In2Se3-oct on GaSe by r2SCAN+rVV10 -> adhesion energy 12.5 meV/Å^2, interlayer distance 3.50 Å, interface dipole (ID) 0.161 eV
BiTeI on HfSeS by r2SCAN+rVV10 -> adhesion energy 11.7 meV/Å^2, interlayer distance 3.51 Å, interface dipole (ID) -0.0435 eV
1L-WSSe/1L-WS2 by r2SCAN+rVV10 -> adhesion energy 18.0 meV/Å^2, interlayer distance 3.52 Å, interface dipole (ID) -0.0425 eV
1L-MoSe2/1L-MoSi2N4 by r2SCAN+rVV10 -> adhesion energy 18.9 meV/Å^2, interlayer distance 3.39 Å, interface dipole (ID) 0.146 eV
1L-Bi2Te2Se/1L-phosphorene by r2SCAN+rVV10 -> adhesion energy 16.9 meV/Å^2, interlayer distance 3.53 Å, interface dipole (ID) -0.0541 eV
1L-Sb2Te3/1L-MoS2 by r2SCAN+rVV10 -> adhesion energy 16.0 meV/Å^2, interlayer distance 3.50 Å, interface dipole (ID) -0.124 eV
1L-BiTeCl/1L-WSSe by r2SCAN+rVV10 (remark: unreliable, as it has next to no gap) -> adhesion energy 12.5 meV/Å^2, interlayer distance 3.40 Å, interface dipole (ID) 0.0459 eV
GeI2 on phosphorene by r2SCAN+rVV10 -> adhesion energy 13.8 meV/Å^2, interlayer distance 3.63 Å, interface dipole (ID) -0.0991 eV
1L-PtTe2/1L-WS2 by r2SCAN+rVV10 -> adhesion energy 15.9 meV/Å^2, interlayer distance 3.60 Å, interface dipole (ID) -0.0335 eV
In2Se3-oct on PdS2 by r2SCAN+rVV10 -> adhesion energy 14.2 meV/Å^2, interlayer distance 3.24 Å, interface dipole (ID) 0.104 eV
1L-PtSeS/1L-ZrS2 by r2SCAN+rVV10 -> adhesion energy 14.4 meV/Å^2, interlayer distance 3.25 Å, interface dipole (ID) -0.0222 eV
1L-HfS2/1L-PdS2 by r2SCAN+rVV10 -> adhesion energy 14.4 meV/Å^2, interlayer distance 3.23 Å, interface dipole (ID) 0.0769 eV